| formula | symmetry | system | functional | remark | result |
|---|---|---|---|---|---|
| InP | - | O_P defect, charge 0, spin 1/2, about Td symmetry, nucleus: P with 4 In at 2.55 to 2.58 Å, 4.09 Å from the atom with the most spin, mean of 12 alike | PBEsol on HSE06 geometries | the isotropic part lacks core polarization; in a test radical the isotropic part was over 25% off the all-electron value | ³¹P Fermi contact hyperfine constant 39.8 MHz; b(³¹P) (A∥ = a + 2b) 5.70 MHz |
| β-Si₃N₄ | P6₃/m | B_Si–Si_N, charge +2, C1 symmetry, local vibrational mode: the 2nd highest of 2, in a phonon gap | HSE06 at r2SCAN's lattice | its lab check passed, but had no case like this; may lie within the host's longitudinal optical band | harmonic vibrational frequency 778 1/cm |
| a-InGaZnO₄ at a low density of 4.75 g/cm³ | - | In atom (bonded to 5 O; to 6 O without the defect; 2.62 Å from the defect) at an O vacancy holding two H (charge +2; as one H on metal and a hydroxyl; the missing O was bonded to 2 In, 1 Ga and 1 Zn; nearest metals Zn at 2.0 Å, Ga at 2.1 Å, In at 2.6 Å, In at 2.7 Å and Ga at 3.3 Å) | LAK on r2SCAN geometries | such values missed their lab check, which had only other elements; a learned potential made the glass; the sign means little, as η is near 1 | QCC C_Q for In-115 211 MHz |
| hexagonal Ru | P6₃/mmc | Au solute atom at the (0001) surface, type-B close-packed step (triangular microfacet) of the unreconstructed (011̄9) vicinal face, alternating A and B steps at a mean spacing of 10.5 Å, Au coverage of one per 8.1 Å of step, with respect to Au replacing a first-layer Ru atom in the center of the terrace | RPBE on rescaled PBEsol geometries | not checked against measurements; a single point with large forces left, so relaxing it would change the energy | site energy for substitution of a step-edge Ru atom -0.20 eV; relative energy of the solute on a first-layer Ru lattice site at the base of the step 1.07 eV; site energy E_site as an adatom attached to the step edge (bulk reference for the extra host Ru atom) -0.12 eV; E_site (solute adatom on the terrace, μ_Ru = E_bulk per atom) 0.23 eV |
| an O vacancy near the interface of amorphous HfO2 on amorphous In2O3 | - | 6.5 Å into the amorphous In2O3 from interface 1, total charge +2, reaction: H in the O vacancy + H on a nearby anion → the vacancy + H2 | r2SCAN meta-GGA | one path at one site in one model; the reactants have a lower arrangement; not checked against measurements | forward activation energy 0.86 eV |
| ZnO | - | Sb_Zn defect, q = +1, defect density 1×10²⁰ cm⁻³, without phonon-carrier scattering | HSE06 (partly with r2SCAN force constants) + T-matrix and Boltzmann transport | the same calculation in r2SCAN missed its lab check on dopants that give free carriers; the defect's scattering is probably a little low | ⟨τ_ph-def⁻¹⟩ at 1.5 THz 200 ns⁻¹; ⟨τ_ph-def⁻¹⟩ at 2 THz 150 ns⁻¹; ⟨τ_ph-def⁻¹⟩ at 3 THz 52 ns⁻¹; ⟨τ_ph-def⁻¹⟩ at 4 THz 55 ns⁻¹ |
| reaction Co(iPr-dad)2(g) + AlI3(g) + 2 H2(g) → CoAl(s) + 4 C2H4(g) + 4 HCN(g) + 3/2 I2(g) + 4 CH4(g) | - | iPr-dad: 1,4-diisopropyl-1,4-diazabutadiene | ωB97M-V with measured sublimation enthalpies and rev-vdW-DF2's formation energy of the solid | this method missed its lab check | ΔH_r at 298 K 6.62 eV |
| interstitial O in amorphous In-Ga-O with an In/Ga atomic ratio of 1/2 | - | peroxide dumbbell when relaxed at charge 0, O–Ga 1.97/1.99 Å at one end, O–Ga 2.13 Å and O–In 2.23 Å at the other | r2SCAN meta-GGA | a learned potential made the glass; not checked against measurements, and a related check on crystals missed; a single hole may be bound too weakly; one site in one model | (0/−) defect level below the bottom of the conduction band 0.60 eV; (−/2−) defect level below the bottom of the conduction band 1.15 eV; (0/−) defect level above the top of the valence band 1.27 eV; (−/2−) defect level above the top of the valence band 0.73 eV |
| AlN | - | migration of the Hf interstitial, path: the lowest for long-range travel within one plane, charge +2 | HSE06 hybrid DFT | a rival form or path lies close; not checked against measurements | pressure derivative of the migration barrier, dE_m/dP -0.3 Å3; biaxial strain sensitivity of the activation energy for migration, (001) plane, tension positive -73 meV/%; minimum strain derivative of the migration barrier over orientations, uniaxial stress along [100] (tensile strain positive) -71 meV/%; max. dE_m/dε over orientations (uniaxial stress ∥ [100], tensile ε > 0) 42 meV/% |
| bare TiN(100) | - | reaction MoCl5 → MoCl4* + Cl* at a full inhibitor layer of pivalic acid (bound by tBuCOOH → C5H9O2* + ½ H2; 3.9 per nm²), less one molecule per cell,, 1.78 nm² cell, gas at 10 Pa | transition-state theory on r2SCAN+rVV10 | not checked against measurements; a product has no bond to the surface, and might desorb; each molecule is taken to wait as the bound ion; with estimated vibrations | decadic logarithm of the reverse reaction rate constant, k in s⁻¹, at 400 °C 6.6 |
| C2H2 adsorbed on a free monolayer of MoS2 | - | coverage 0.72 per nm², intact | r2SCAN+rVV10 | some Bader basins are ill defined | Q_Bader(adsorbate), net 0.01 e |
| amorphous 3:1:2 indium-gallium-zinc oxide | - | In atom (bonded to 5 O; 3.73 Å from the defect) at an O vacancy (charge +2; the missing O was bonded to 3 In and 1 Ga; nearest metals Ga at 2.2 Å, In at 2.3 Å, In at 2.4 Å, In at 2.5 Å and Zn at 3.2 Å) | HSE06 on r2SCAN geometries | such values missed their lab check, which had only other elements; a learned potential made the glass | QCC C_Q for In-115 231 MHz |
| a 5-atom Ni cluster on bare MgO(100) | - | lowest form found, unreacted with the surface | r2SCAN+rVV10 | this method missed its lab check | energy released per atom when isolated adatoms aggregate into the cluster (positive if exothermic) 1.44 eV; E_(N−1) + E_1 − E_N (adsorbed clusters and isolated adatom) 2.26 eV; excess energy per atom relative to the bulk metal 1.88 eV; E_b = (E_slab + n E_atom − E_cluster/slab)/n 2.97 eV; energy required to break up into separate 3- and 2-atom clusters on the surface 2.41 eV |
| the reaction AlF2* → AlF* + F* on Al/Ni-terminated NiAl(110) | - | - | r2SCAN+rVV10//rev-vdW-DF2 | this method puts whole depositions too far uphill | reaction energy relative to isolated adsorbed species, without coadsorbate interactions 0.92 eV |
| electron ionization of gaseous PO with loss of a neutral oxygen atom to leave P⁺ + 2e⁻ | - | - | CCSD(T)//ωB97X-D3(BJ) | not checked against measurements | 0 K thermochemical threshold energy 16.48 eV |
| amorphous 2:1:2 indium-gallium-zinc oxide | - | O atom (bonded to 3 In and 1 Zn; 2.64 Å from the defect) at an O vacancy holding one H (charge +1; as H on metal; the missing O was bonded to 3 In and 1 Ga; nearest metals Ga at 1.8 Å, In at 2.4 Å, In at 2.5 Å, In at 2.5 Å and Ga at 3.6 Å) | HSE06 on r2SCAN geometries | such values missed their lab check; a learned potential made the glass | nuclear quadrupole coupling constant C_Q of ¹⁷O -1.91 MHz |